Relaxed structures from a DFT study of these cases:
- tetrakis(dimethylamido)hafnium adsorbed on a full inhibitor layer of butanethiol (bound by BuSH + OH* → C4H9S* + H2O; 3.8 per nm²) on a disordered RuO2 layer on Ru(0001), with 3.8 OH per nm² (a model of ruthenium's native oxide)
- the reaction Hf(NMe2)4 → C8H23HfN4* + H* (by C-H scission; Hf(NMe2)4 = tetrakis(dimethylamido)hafnium) at a full inhibitor layer of butanethiol (bound by BuSH + OH* → C4H9S* + H2O; 3.8 per nm²) on a disordered RuO2 layer on Ru(0001), with 3.8 OH per nm² (a model of ruthenium's native oxide)
- the reaction [C4H9S]* + Hf(NMe2)4 → NMe2* + [C4H9S]Hf(NMe2)3 (Hf(NMe2)4 = tetrakis(dimethylamido)hafnium) at a full inhibitor layer of butanethiol (bound by BuSH + OH* → C4H9S* + H2O; 3.8 per nm²) on a disordered RuO2 layer on Ru(0001), with 3.8 OH per nm² (a model of ruthenium's native oxide)
- tetrakis(dimethylamido)hafnium adsorbed on a full inhibitor layer of butanethiol (bound by BuSH + OH* → C4H9S* + H2O; 3.8 per nm²), less one molecule per cell, on a disordered RuO2 layer on Ru(0001), with 3.8 OH per nm² (a model of ruthenium's native oxide)
- the reaction [C4H9S]* + Hf(NMe2)4 → NMe2* + [C4H9S]Hf(NMe2)3 (Hf(NMe2)4 = tetrakis(dimethylamido)hafnium) at a full inhibitor layer of butanethiol (bound by BuSH + OH* → C4H9S* + H2O; 3.8 per nm²), less one molecule per cell, on a disordered RuO2 layer on Ru(0001), with 3.8 OH per nm² (a model of ruthenium's native oxide)
- the reaction O-H* + Hf(NMe2)4 → O-Hf(NMe2)3* + HNMe2 (Hf(NMe2)4 = tetrakis(dimethylamido)hafnium) at a full inhibitor layer of butanethiol (bound by BuSH + OH* → C4H9S* + H2O; 3.8 per nm²), less one molecule per cell, on a disordered RuO2 layer on Ru(0001), with 3.8 OH per nm² (a model of ruthenium's native oxide)
- the reaction Hf(NMe2)4 → C8H23HfN4* + H* (by C-H scission; Hf(NMe2)4 = tetrakis(dimethylamido)hafnium) at a full inhibitor layer of butanethiol (bound by BuSH + OH* → C4H9S* + H2O; 3.8 per nm²), less one molecule per cell, on a disordered RuO2 layer on Ru(0001), with 3.8 OH per nm² (a model of ruthenium's native oxide)

They can include metastable forms and reference structures, such as a clean host or a free molecule. Learned potentials proposed many of the starting structures, and made any amorphous part.

A slab (C32H78HfN4O29Ru91S6, net moment 0.4 μB), relaxed in r2SCAN+rVV10 with the first 25 atoms held:
241
Lattice="13.485 0 0 -6.7425 11.6784 0 0 0 32.5" pbc="T T F"
Ru 1.348 0.779 6
Ru 4.045 0.779 6
Ru 6.742 0.779 6
Ru 9.439 0.779 6
Ru 12.136 0.779 6
Ru 0 3.114 6
Ru 2.697 3.114 6
Ru 5.394 3.114 6
Ru 8.091 3.114 6
Ru 10.788 3.114 6
Ru -1.349 5.45 6
Ru 1.348 5.45 6
Ru 4.045 5.45 6
Ru 6.742 5.45 6
Ru 9.439 5.45 6
Ru -2.697 7.786 6
Ru 0 7.786 6
Ru 2.697 7.786 6
Ru 5.394 7.786 6
Ru 8.091 7.786 6
Ru -4.046 10.121 6
Ru -1.349 10.121 6
Ru 1.348 10.121 6
Ru 4.045 10.121 6
Ru 6.742 10.121 6
Ru 5.391 1.575 8.046
Ru 1.338 3.898 8.033
Ru 4.026 3.9 8.038
Ru 6.742 3.864 8.038
Ru 9.426 3.857 8.04
Ru -2.674 6.226 8.009
Ru -0.016 6.246 8.037
Ru 5.39 6.233 8.046
Ru 8.086 6.258 8.021
Ru -4.048 8.563 8.046
Ru -1.352 8.566 8.037
Ru 1.346 8.568 8.033
Ru 6.739 8.569 8.031
Ru -2.714 10.916 8.045
Ru 0.023 1.545 8.056
Ru 8.098 1.533 8.077
Ru 2.687 1.565 8.092
Ru 10.775 1.556 8.085
Ru -1.374 3.891 8.058
Ru 2.716 6.236 8.051
Ru 4.068 8.592 8.084
Ru -5.383 10.92 8.058
Ru -0.009 10.899 8.052
Ru 2.706 10.888 8.088
Ru 5.387 10.903 8.067
Ru 6.772 5.415 10.032
Ru 9.419 5.428 9.992
Ru 1.337 5.516 10.049
Ru 6.705 0.748 10.138
Ru 12.162 0.836 10.118
Ru 8.092 3.016 10.147
Ru 5.394 3.116 10.113
Ru 10.712 3.061 10.14
Ru -0.023 3.16 10.063
Ru 4.071 5.461 10.126
Ru -2.702 7.722 10.065
Ru -0.029 7.796 10.108
Ru 2.745 7.793 10.119
Ru 8.153 7.79 10.133
Ru 1.235 10.019 10.128
Ru -3.974 10.07 10.119
Ru -1.329 10.116 10.113
Ru 6.809 10.248 10.082
Ru 1.352 0.795 10.206
Ru 9.45 0.79 10.192
Ru 4.063 0.865 10.176
Ru 2.589 3.137 10.169
Ru -1.307 5.473 10.176
Ru 5.38 7.697 10.176
Ru 4.231 10.077 10.302
O 2.546 10.704 11.413
O -0.757 4.198 11.671
O -2.802 9.749 11.842
O 6.823 5.211 11.941
O 9.369 5.175 11.869
O 6.614 0.319 12.047
O 12.152 1.07 12.076
O 7.958 2.696 12.144
O 2.162 3.284 12.126
O 1.178 5.877 12.055
O 2.889 7.919 12.1
O 4.198 1.386 12.186
O 5.467 7.528 12.178
O 8.347 7.601 12.191
Ru 6.762 8.897 12.208
O 5.087 10.017 12.219
O 1.437 0.864 12.306
O 4.01 5.401 12.26
Ru 4.05 3.422 12.367
Ru 6.153 2.102 12.539
Ru 6.598 11.345 12.519
Ru -3.703 11.502 12.506
Ru -0.333 7.263 12.612
Ru -3.06 7.874 12.602
Ru 1.562 9.237 12.644
O 10.656 3.351 12.734
Ru -2.293 5.316 12.655
Ru -0.915 10.256 12.791
Ru 0.705 4.277 13.145
O -5.22 10.142 13.081
Ru 8.137 5.807 13.215
Ru 5.664 5.968 13.341
O 9.933 1.031 13.417
Ru 2.589 6.396 13.412
O 5.477 3.836 13.54
O -1.485 8.472 13.566
O -0.694 5.609 13.728
Ru 11.613 1.972 13.812
Ru 9.045 2.639 13.834
O -3.486 6.391 13.818
O 0.625 10.315 13.837
O -0.258 2.905 13.914
O 1.132 7.702 13.858
H -5.16 9.982 14.031
H 3.651 10.911 14.232
O 8.282 4.277 14.256
S -2.367 11.251 14.382
O 7.048 6.514 14.603
S 7.137 1.529 14.712
H -3.479 9.129 14.776
H 4.672 9.582 14.79
S 12.527 0.024 14.892
S 2.085 4.69 14.94
S 4.302 7.081 14.884
C 4.344 10.597 15.016
H 1.604 0.536 15.072
H -2.738 4.993 15.172
H 6.773 9.637 15.16
H 1.374 2.249 15.36
C -3.12 9.944 15.418
H 2.977 1.525 15.556
H 0.035 5.694 15.648
C 1.905 1.363 15.718
H 6.637 3.644 15.706
H 7.281 7.926 15.717
S 10.459 2.692 15.79
H 1.684 10.36 15.758
H 5.305 2.491 15.869
H -3.974 10.445 15.89
C 6.389 2.612 15.962
H -1.397 8.814 16.026
H 2.571 8.887 16.045
C 7.077 8.972 15.965
C 10.72 4.472 16.122
C 0.803 5.128 16.176
H 0.378 4.152 16.443
H 5.627 5.9 16.424
C 2.404 9.896 16.438
C 3.7 10.688 16.379
H 3.96 5.33 16.548
C 4.584 6.223 16.486
C -2.212 9.374 16.496
H 10.252 0.055 16.63
H -1.772 4.551 16.567
H 8.672 4.915 16.651
H 9.825 6.205 16.927
C 9.678 5.12 17.033
H -2.816 8.64 17.049
H -0.747 10.845 17.049
N 1.645 1.081 17.125
H 1.627 6.862 17.101
N 7.147 9.447 17.147
H 4.395 10.295 17.15
C 6.862 2.252 17.36
H 7.958 2.267 17.392
C 1.273 5.873 17.405
H 4.996 8.049 17.539
C -1.664 10.42 17.466
H -2.372 11.255 17.544
H 6.554 1.231 17.61
H 2.255 3.021 17.715
C 4.38 7.154 17.671
H 3.351 7.511 17.699
Hf -6.7 11.662 17.694
H 3.507 1.782 17.818
H 7.497 7.47 17.796
H 0.949 9.172 17.847
C 1.82 9.825 17.835
H 2.114 5.357 17.882
C 2.432 1.962 17.965
H -0.658 6.633 17.976
H 6.677 4.23 18.147
C 7.56 8.49 18.176
H 1.502 10.811 18.189
H -1.658 3.143 18.255
H 5.214 3.285 18.279
H 0.004 2.596 18.429
C 6.304 3.229 18.387
C 0.141 6.024 18.418
N 12.036 1.064 18.509
H 9.944 1.339 18.509
C 9.804 4.744 18.506
H -4.894 8.702 18.461
H 9.539 3.69 18.641
H -0.298 5.04 18.609
H 2.541 9.43 18.559
C -1.02 2.425 18.774
H -2.632 4.834 18.804
H -0.774 8.953 18.797
H -4.041 10.81 18.794
C -1.406 9.839 18.85
H 2.197 1.815 19.019
H 5.764 6.188 19.013
C 4.715 6.501 19.008
C 10.731 0.812 19.067
H 4.131 5.58 19.122
H 6.944 8.607 19.066
H 3.751 11.426 19.055
H 7.918 5.599 19.183
H -2.34 9.53 19.324
C 8.978 5.611 19.445
H 9.321 6.649 19.412
H -0.915 10.557 19.51
H 1.05 7.614 19.586
N -5.939 11.274 19.556
C 0.603 6.629 19.737
C -4.56 10.882 19.75
C 6.662 2.862 19.819
H -1.053 2.655 19.852
H 7.746 2.795 19.947
H 10.68 1.157 20.111
H 6.238 1.891 20.088
H 4.983 8.375 20.079
H 1.355 5.993 20.21
C 4.442 7.429 20.185
H 3.38 7.673 20.251
H -4.474 9.916 20.271
H -0.227 6.745 20.438
H -4.016 11.617 20.364
H 6.288 3.601 20.531
H 9.062 5.269 20.479
H 12.598 0.023 20.727
C 6.89 11.388 20.842
H 4.742 6.979 21.133
H 6.901 10.429 21.384
H 0.661 0.439 21.488

A slab (C32H78HfN4O29Ru91S6, net moment 0.8 μB), relaxed in r2SCAN+rVV10 with the first 25 atoms held:
241
Lattice="13.485 0 0 -6.7425 11.6784 0 0 0 32.5" pbc="T T F"
Ru 1.348 0.779 6
Ru 4.045 0.779 6
Ru 6.742 0.779 6
Ru 9.439 0.779 6
Ru 12.136 0.779 6
Ru 0 3.114 6
Ru 2.697 3.114 6
Ru 5.394 3.114 6
Ru 8.091 3.114 6
Ru 10.788 3.114 6
Ru -1.349 5.45 6
Ru 1.348 5.45 6
Ru 4.045 5.45 6
Ru 6.742 5.45 6
Ru 9.439 5.45 6
Ru -2.697 7.786 6
Ru 0 7.786 6
Ru 2.697 7.786 6
Ru 5.394 7.786 6
Ru 8.091 7.786 6
Ru -4.046 10.121 6
Ru -1.349 10.121 6
Ru 1.348 10.121 6
Ru 4.045 10.121 6
Ru 6.742 10.121 6
Ru 5.391 1.577 8.048
Ru 1.338 3.899 8.035
Ru 4.025 3.9 8.041
Ru 6.742 3.866 8.038
Ru 9.425 3.858 8.042
Ru -2.675 6.227 8.013
Ru -0.017 6.247 8.04
Ru 5.393 6.233 8.048
Ru 8.089 6.256 8.027
Ru -1.353 8.563 8.043
Ru 1.345 8.564 8.036
Ru 6.741 8.564 8.025
Ru -2.711 10.916 8.041
Ru -0.008 10.9 8.049
Ru 0.027 1.547 8.051
Ru 8.1 1.533 8.079
Ru 2.684 1.562 8.083
Ru 10.771 1.555 8.078
Ru -1.376 3.891 8.059
Ru 2.716 6.236 8.052
Ru -4.044 8.561 8.053
Ru 4.066 8.591 8.088
Ru -5.376 10.92 8.054
Ru 2.704 10.889 8.085
Ru 5.38 10.899 8.054
Ru 6.774 5.414 10.042
Ru 9.426 5.426 10.004
Ru 6.802 10.183 10.043
Ru 6.712 0.751 10.136
Ru 12.16 0.833 10.085
Ru 8.089 3.025 10.149
Ru 5.4 3.121 10.115
Ru 10.713 3.06 10.14
Ru -0.027 3.159 10.064
Ru 1.333 5.515 10.051
Ru 4.073 5.46 10.124
Ru -2.699 7.722 10.082
Ru -0.033 7.794 10.118
Ru 2.747 7.786 10.126
Ru 8.15 7.799 10.136
Ru 1.235 10.018 10.122
Ru -3.95 10.074 10.127
Ru -1.321 10.129 10.104
Ru 1.35 0.787 10.203
Ru 9.455 0.79 10.203
Ru 4.061 0.86 10.162
Ru 2.582 3.126 10.171
Ru -1.308 5.462 10.173
Ru 5.39 7.706 10.185
Ru 4.222 10.084 10.29
O 2.536 10.686 11.414
O -0.744 4.213 11.687
O 9.38 5.212 11.89
O -2.859 9.769 11.884
O 6.632 0.331 12.043
O 12.162 1.092 12.01
O 6.839 5.23 11.957
O 7.946 2.75 12.147
O 2.156 3.283 12.128
O 1.145 5.868 12.057
O 2.889 7.892 12.117
O 4.188 1.371 12.159
O 4.024 5.39 12.248
O 5.474 7.538 12.194
O 8.361 7.621 12.197
Ru 6.767 8.908 12.198
O 5.082 10.021 12.182
O 1.416 0.857 12.302
Ru 4.048 3.413 12.363
Ru 6.158 2.111 12.534
Ru 6.583 11.36 12.506
Ru -0.359 7.267 12.649
Ru -3.066 7.896 12.633
Ru 1.546 9.208 12.633
Ru -3.73 11.504 12.55
O 10.669 3.376 12.699
Ru -2.281 5.346 12.682
Ru -0.919 10.279 12.783
Ru 0.693 4.282 13.183
Ru 8.145 5.841 13.238
O -5.271 10.159 13.172
O 9.904 1.064 13.264
Ru 5.669 5.976 13.34
Ru 2.576 6.342 13.379
O 5.479 3.827 13.537
O -1.49 8.509 13.597
Ru 11.605 1.947 13.744
Ru 9.073 2.667 13.81
O -0.692 5.609 13.79
O 0.635 10.318 13.819
O -0.257 2.884 13.916
O -3.475 6.407 13.858
O 1.129 7.68 13.863
H -5.302 10.045 14.133
H 3.538 10.892 14.132
O 8.323 4.313 14.284
S -2.347 11.419 14.348
O 7.051 6.636 14.584
S 7.183 1.541 14.696
H 4.538 9.555 14.723
S 5.73 11.634 14.707
S 2.129 4.625 14.933
S 4.262 7.046 14.877
C 4.241 10.587 14.912
H -2.769 9.196 15.158
H -2.706 4.951 15.304
H 6.585 8.288 15.573
C -2.746 10.184 15.618
S 10.524 2.593 15.733
H 6.714 3.646 15.735
H 1.59 10.268 15.833
H 5.373 2.501 15.891
H 0.166 5.577 15.922
C 6.46 2.61 15.971
H -3.734 10.425 16.022
H 1.475 0.503 16.083
H 3.125 1.136 16.183
C 10.933 4.308 16.168
H -1.898 7.521 16.157
H 2.582 8.87 16.152
H -0.695 10.338 16.212
C 1.187 5.44 16.282
C 3.629 10.752 16.296
H -1.485 4.313 16.411
H 4.084 5.178 16.432
H 1.621 6.435 16.4
C 6.71 9.038 16.363
H 6.051 9.893 16.427
H 10.113 0.123 16.462
H 5.644 6.001 16.451
C 4.561 6.161 16.456
H 8.049 6.982 16.509
H -0.252 7.972 16.514
C 2.382 9.894 16.485
C 2.173 1.054 16.724
H -4.008 8.001 16.743
C -1.676 10.288 16.698
H 1.776 2.066 16.841
C -1.235 7.827 16.971
H 9.04 4.75 17.072
H 4.357 10.494 17.08
C 8.504 7.735 17.156
N 7.652 8.928 17.234
H -1.813 11.232 17.234
C 10.102 4.793 17.343
C 6.953 2.208 17.351
H 8.05 2.194 17.361
H 0.739 3.683 17.437
H -3.137 5.85 17.487
H -0.397 1.126 17.646
H 6.633 1.182 17.574
C 1.273 4.632 17.567
H 4.553 7.989 17.595
H -1.168 6.998 17.675
C 4.151 6.971 17.676
H 3.064 7.088 17.715
C -1.687 9.107 17.66
H 2.323 4.368 17.754
C 1.927 9.892 17.937
N 2.346 0.396 18.009
H -2.685 8.985 18.105
H 1.065 9.238 18.086
H 11.458 0.831 18.226
H 8.659 7.344 18.163
H 5.355 3.284 18.305
H 6.87 4.153 18.252
H 1.646 10.898 18.265
C 6.438 3.159 18.424
C 12.505 0.898 18.542
H 4.263 1.162 18.493
H -1.019 9.329 18.499
H 9.931 3.045 18.6
H 2.724 9.538 18.6
C 10.345 4.057 18.656
H -0.364 5.455 18.697
Hf -5.486 10.55 18.706
H -2.06 3.933 18.805
C 0.719 5.341 18.799
C 3.239 1.126 18.889
H 1.127 6.357 18.856
H 2.899 2.162 19.028
H 4.289 5.304 19.034
C 4.638 6.341 18.977
H 5.734 6.284 18.962
H -0.893 1.745 19.238
N 6.202 11.335 19.173
H 8.679 4.969 19.705
C 6.751 2.687 19.837
C 9.752 4.807 19.842
H 3.285 0.662 19.882
H -3.26 5.789 19.947
H 4.297 10.791 19.896
H 6.266 1.728 20.041
H 7.826 2.543 19.971
H 0.632 3.561 20.034
C 1.03 4.579 20.08
H 7 8.397 20.076
H 2.109 4.503 20.238
C 4.168 7.11 20.204
H 4.486 8.155 20.155
N -4.702 9.522 20.241
H 3.077 7.11 20.269
C 5.313 10.984 20.264
H 6.412 3.402 20.59
H -2.785 10.315 20.551
H 8.394 7.482 20.653
C 7.901 8.463 20.704
H 9.888 4.268 20.782
H 5.66 10.094 20.792
H -2.928 8.588 20.882
H 11.989 0.123 20.996
H 0.598 5.066 20.957
C -3.448 9.552 20.961
H 4.558 6.68 21.128
H 7.564 8.621 21.737
H -3.599 9.762 22.029

A slab (C24H54O29Ru91S6, net moment 1 μB), relaxed in r2SCAN+rVV10 with the first 25 atoms held:
204
Lattice="13.485 0 0 -6.7425 11.6784 0 0 0 30" pbc="T T F"
Ru 1.348 0.779 6
Ru 4.045 0.779 6
Ru 6.742 0.779 6
Ru 9.439 0.779 6
Ru 12.136 0.779 6
Ru 0 3.114 6
Ru 2.697 3.114 6
Ru 5.394 3.114 6
Ru 8.091 3.114 6
Ru 10.788 3.114 6
Ru -1.349 5.45 6
Ru 1.348 5.45 6
Ru 4.045 5.45 6
Ru 6.742 5.45 6
Ru 9.439 5.45 6
Ru -2.697 7.786 6
Ru 0 7.786 6
Ru 2.697 7.786 6
Ru 5.394 7.786 6
Ru 8.091 7.786 6
Ru -4.046 10.121 6
Ru -1.349 10.121 6
Ru 1.348 10.121 6
Ru 4.045 10.121 6
Ru 6.742 10.121 6
Ru 5.394 1.574 8.047
Ru 1.337 3.902 8.027
Ru 4.033 3.895 8.025
Ru 9.42 3.857 8.043
Ru -2.679 6.228 8.016
Ru -0.015 6.245 8.044
Ru 2.708 6.24 8.037
Ru 5.408 6.232 8.049
Ru 8.08 6.249 8.038
Ru -4.043 8.555 8.028
Ru -1.34 8.572 8.049
Ru 1.343 8.573 8.038
Ru 6.741 8.56 8.012
Ru -2.702 10.904 8.05
Ru 0.013 1.546 8.056
Ru 8.095 1.539 8.092
Ru 2.691 1.558 8.082
Ru 10.781 1.552 8.083
Ru -1.373 3.897 8.051
Ru 6.743 3.875 8.055
Ru 4.07 8.594 8.08
Ru -5.382 10.918 8.05
Ru -0.01 10.892 8.062
Ru 2.695 10.892 8.091
Ru 5.378 10.911 8.05
Ru 9.424 5.425 10.004
Ru 6.791 10.173 10.029
Ru 12.171 0.842 10.148
Ru 2.6 3.13 10.144
Ru 5.376 3.117 10.113
Ru 10.723 3.064 10.118
Ru -0.028 3.171 10.053
Ru 6.771 5.437 10.099
Ru 1.348 5.514 10.057
Ru 4.064 5.458 10.076
Ru -2.688 7.754 10.066
Ru -0.016 7.782 10.129
Ru 2.751 7.79 10.098
Ru 8.171 7.81 10.125
Ru -4.036 10.118 10.072
Ru 1.34 0.781 10.175
Ru 4.047 0.841 10.192
Ru 6.72 0.752 10.16
Ru 9.452 0.803 10.192
Ru 8.088 3.037 10.174
Ru -1.305 5.474 10.181
Ru 5.402 7.718 10.174
Ru 1.236 10.016 10.158
Ru -1.353 10.081 10.16
Ru 4.218 10.091 10.276
O 2.561 10.718 11.429
O -0.772 4.21 11.683
O 9.45 5.253 11.885
O -2.487 9.855 11.93
O 6.71 0.319 12.082
O 12.126 1.194 12.081
O 2.133 3.237 12.085
O 3.96 5.316 12.147
O 6.821 5.409 12.072
O 1.287 5.822 12.098
O 5.451 7.594 12.149
O 2.97 7.932 12.057
O 4.196 1.3 12.175
O 7.955 2.791 12.177
O 8.497 7.718 12.161
Ru 6.823 8.955 12.227
O 5.079 10.033 12.174
O 1.376 0.903 12.25
Ru 4.024 3.308 12.355
Ru -3.84 11.417 12.386
Ru 6.549 11.395 12.416
Ru 6.179 2.095 12.54
Ru -2.902 7.977 12.618
Ru -2.213 5.397 12.689
Ru -0.174 7.248 12.678
Ru 1.711 9.255 12.688
O 10.676 3.481 12.923
O -5.378 10.233 12.942
Ru -0.716 10.274 12.861
Ru 0.702 4.201 13.14
Ru 8.273 5.956 13.246
Ru 5.402 6.058 13.296
Ru 2.812 6.388 13.386
O 9.925 1.153 13.451
O 5.433 3.8 13.475
O -1.313 8.491 13.609
O -0.593 5.614 13.783
O -3.369 6.508 13.843
Ru 11.622 1.994 13.882
Ru 9.028 2.753 13.92
O 1.332 7.666 13.879
O -0.248 2.888 13.975
O 0.773 10.254 13.954
O 8.294 4.427 14.285
O 6.993 6.81 14.285
H 3.656 10.936 14.327
S -2.457 11.329 14.291
S 12.623 0.01 14.699
S 7.138 1.582 14.701
S 2.295 4.552 14.762
H 4.743 9.616 14.788
S 4.279 7.222 14.918
C 4.443 10.633 15.023
H -2.957 9.091 15.071
H -2.579 4.954 15.243
C -2.908 10.08 15.53
H 5.228 2.388 15.829
S 10.463 2.671 15.847
H 6.492 3.63 15.763
H 0.457 5.579 15.898
H -3.905 10.339 15.893
C 6.298 2.574 15.964
H -1.699 7.382 15.952
H 1.891 10.9 16.021
C 10.829 4.425 16.188
C 1.35 5.053 16.24
H 2.441 9.261 16.233
H -0.862 10.224 16.192
H 4.176 5.279 16.371
H 0.318 3.189 16.535
H 5.678 6.209 16.487
C 4.586 6.289 16.459
C 3.982 10.761 16.471
H -0.165 7.933 16.605
C -1.858 10.128 16.641
C 2.544 10.276 16.638
H -1.672 4.441 16.661
H 8.781 4.883 16.659
H 10.778 0.128 16.793
H 1.971 5.756 16.797
C -1.198 7.689 16.873
H 9.929 6.147 17.037
C 1.024 3.826 17.08
C 9.775 5.063 17.084
H 4.66 10.202 17.126
H 1.93 3.224 17.221
H -2.024 11.032 17.236
C 6.758 2.16 17.352
H 6.636 1.078 17.475
H 7.829 2.365 17.461
H -1.181 6.83 17.548
H 3.006 7.312 17.52
C -1.876 8.885 17.531
C 4.055 7.036 17.675
H 4.597 7.98 17.785
H -2.909 8.637 17.803
C 2.083 10.317 18.087
H 1.046 9.985 18.185
H 4.906 2.678 18.309
H 6.082 3.974 18.276
H -0.374 4.907 18.313
C 5.974 2.895 18.432
C 0.453 4.202 18.445
C 9.828 4.61 18.537
H -1.362 9.12 18.469
H 2.146 11.335 18.485
H 9.637 3.532 18.597
H -0.814 2.461 18.673
H 2.7 9.677 18.724
H 3.686 5.243 18.803
H -2.642 4.759 18.925
H 1.216 4.742 19.018
H 7.813 5.229 19.044
C 4.175 6.213 18.953
H 5.231 5.994 19.147
C -0.029 2.986 19.223
H 0.788 2.28 19.388
C 8.835 5.368 19.406
H 9.045 6.44 19.389
C 6.422 2.524 19.838
H 6.276 1.457 20.024
H 7.483 2.742 19.978
H 2.504 7.132 19.983
H -0.432 3.267 20.197
C 3.563 6.923 20.153
H 4.061 7.876 20.341
H 8.867 5.036 20.446
H 5.864 3.077 20.597
H 3.644 6.319 21.058

A slab (C24H54O29Ru91S6, net moment 0.4 μB), relaxed in r2SCAN+rVV10 with the first 25 atoms held:
204
Lattice="13.485 0 0 -6.7425 11.6784 0 0 0 30" pbc="T T F"
Ru 1.348 0.779 6
Ru 4.045 0.779 6
Ru 6.742 0.779 6
Ru 9.439 0.779 6
Ru 12.136 0.779 6
Ru 0 3.114 6
Ru 2.697 3.114 6
Ru 5.394 3.114 6
Ru 8.091 3.114 6
Ru 10.788 3.114 6
Ru -1.349 5.45 6
Ru 1.348 5.45 6
Ru 4.045 5.45 6
Ru 6.742 5.45 6
Ru 9.439 5.45 6
Ru -2.697 7.786 6
Ru 0 7.786 6
Ru 2.697 7.786 6
Ru 5.394 7.786 6
Ru 8.091 7.786 6
Ru -4.046 10.121 6
Ru -1.349 10.121 6
Ru 1.348 10.121 6
Ru 4.045 10.121 6
Ru 6.742 10.121 6
Ru 5.391 1.561 8.038
Ru -1.364 3.894 8.049
Ru 1.343 3.906 8.027
Ru 4.043 3.895 8.05
Ru 9.423 3.87 8.024
Ru -2.674 6.228 8.009
Ru -0.011 6.244 8.04
Ru 2.714 6.239 8.043
Ru 8.071 6.247 8.038
Ru -4.047 8.548 8.036
Ru -1.34 8.57 8.047
Ru 1.347 8.571 8.032
Ru 6.748 8.561 8.018
Ru -5.372 10.916 8.045
Ru -2.707 10.888 8.043
Ru 0.007 1.535 8.058
Ru 8.09 1.54 8.087
Ru 10.775 1.529 8.095
Ru 2.682 1.557 8.074
Ru 6.739 3.882 8.05
Ru 5.399 6.225 8.05
Ru 4.067 8.599 8.074
Ru -0.011 10.9 8.073
Ru 2.711 10.892 8.103
Ru 5.387 10.913 8.066
Ru -0.019 3.165 10.048
Ru 9.428 5.428 9.984
Ru 6.824 10.201 10.044
Ru 6.663 0.762 10.149
Ru 4.048 0.865 10.149
Ru 2.604 3.147 10.128
Ru 5.367 3.098 10.114
Ru 8.11 3.057 10.125
Ru 10.741 3.089 10.084
Ru 6.75 5.424 10.106
Ru 1.354 5.523 10.055
Ru 4.069 5.471 10.111
Ru -2.691 7.729 10.065
Ru 5.402 7.724 10.14
Ru -0.004 7.787 10.13
Ru 2.749 7.801 10.091
Ru 1.24 10.023 10.147
Ru -3.991 10.052 10.109
Ru 1.321 0.817 10.187
Ru 12.178 0.837 10.18
Ru -1.294 5.45 10.18
Ru 8.165 7.78 10.151
Ru -1.319 10.106 10.174
Ru 9.398 0.862 10.257
Ru 4.243 10.085 10.287
O 2.567 10.739 11.41
O -0.637 4.2 11.693
O 9.471 5.085 11.848
O -2.705 9.79 11.832
O 8.723 2.142 11.885
O 2.962 7.999 12.036
O 6.508 0.597 12.111
O 12.161 1.193 12.137
O 4.061 1.33 12.053
O 2.21 3.355 12.094
O 6.688 5.279 12.097
O 1.319 5.914 12.096
O 5.466 7.577 12.096
O 1.375 0.978 12.24
O 4.008 5.309 12.246
O 8.453 7.624 12.204
Ru 6.83 8.946 12.239
O 5.106 10.036 12.211
Ru 4.093 3.25 12.352
Ru 6.577 11.391 12.411
Ru -3.855 11.477 12.355
Ru -0.171 7.32 12.643
Ru -2.943 7.898 12.609
Ru -2.174 5.326 12.65
Ru 1.664 9.332 12.662
Ru -0.841 10.44 12.816
Ru 6.98 2.355 12.901
O -5.343 10.221 12.888
O 10.835 3.43 13.041
Ru 0.814 4.303 13.153
Ru 8.248 5.786 13.161
Ru 5.386 6.173 13.356
Ru 2.818 6.487 13.395
O -1.354 8.565 13.5
O 5.41 3.187 13.626
O -0.58 5.679 13.731
O 8.072 3.968 13.811
O -3.377 6.361 13.786
O 0.676 10.397 13.845
O 10.291 0.832 13.876
Ru 9.321 2.466 13.945
O 1.319 7.772 13.869
Ru 11.833 1.97 14.021
O -0.092 2.961 14.006
S -2.52 11.314 14.29
O 7.035 6.55 14.366
H 4.46 10.382 14.491
H -3.785 9.287 14.576
S 13.076 0.113 14.799
S 7.457 1.42 14.944
S 2.284 4.742 14.901
S 4.291 7.47 14.881
C -3.174 9.905 15.246
H -2.19 4.917 15.261
C 5.128 10.548 15.336
H 5.715 9.638 15.48
H 0.196 5.615 15.612
H -2.319 9.31 15.566
H 2.452 10.996 15.584
H 6.91 3.589 15.813
H 4.773 2.323 15.889
S 10.582 2.721 15.926
H 8.851 5.057 15.959
H -4.781 11.078 16.069
C 6.875 2.577 16.223
C -2.579 4.496 16.184
C 1.085 5.327 16.171
H -1.123 7.191 16.223
H 5.736 6.242 16.272
H -0.067 8.59 16.304
H 2.791 9.448 16.311
C 4.716 6.603 16.444
H 2.001 7.239 16.439
H 8.176 8.653 16.37
C -4.018 10.375 16.416
C 2.872 10.528 16.478
H 4.061 5.741 16.569
H -3.589 6.321 16.558
C 4.339 10.936 16.589
H 11.125 0.338 16.739
C 5.484 2.206 16.711
C 9.671 5.252 16.655
H 0.855 4.428 16.752
H -1.774 4.525 16.925
C -0.596 7.853 16.916
H 5.459 1.149 17
H 7.612 2.501 17.029
C 1.541 6.466 17.061
C -4.691 9.189 17.102
H -3.387 10.914 17.132
H 2.948 3.071 17.422
H -3.925 8.477 17.43
H -1.349 8.377 17.511
H 5.4 8.35 17.484
H 4.794 10.491 17.481
H 5.216 4.126 17.626
C 4.682 7.54 17.64
H 1.006 10.665 17.577
H 3.699 8.01 17.729
C 2.06 10.927 17.7
H 2.293 6.115 17.773
C 0.373 7.1 17.82
H 8.862 0.329 17.867
C 5.06 3.076 17.889
H 7.151 10.299 17.978
C 9.234 4.952 18.086
H 9.082 3.874 18.211
H 8.255 5.417 18.25
C 3.602 2.853 18.271
C -5.537 9.619 18.292
H -0.161 6.33 18.391
H 3.425 1.814 18.561
H 0.787 7.795 18.559
H 2.429 10.436 18.606
H 5.712 2.878 18.748
H 7.488 8.761 18.785
H 6.032 6.421 18.894
C 5.011 6.818 18.943
H -3.096 6.529 19.023
H -4.931 10.145 19.034
H 3.3 3.488 19.107
H -2.303 4.955 19.063
C 10.214 5.456 19.138
H 4.354 5.948 19.054
H 9.839 5.284 20.148
H 5.494 8.615 20.062
C 4.857 7.732 20.152
H 3.825 8.081 20.242
H 5.12 7.221 21.079
